Calculated properties

With HSE, we obtain for WTa5 (P4/mmm) a formation energy of -0.03 eV per atom.
Calculations on Al2Bi2BaO7 (R32) ((0001) plane strained biaxially by +1.5%, remaining dimensions unchanged) with GGA-PBEsol (remark: without LO-TO splitting) yield a highest zone-center phonon frequency of 917 cm⁻¹.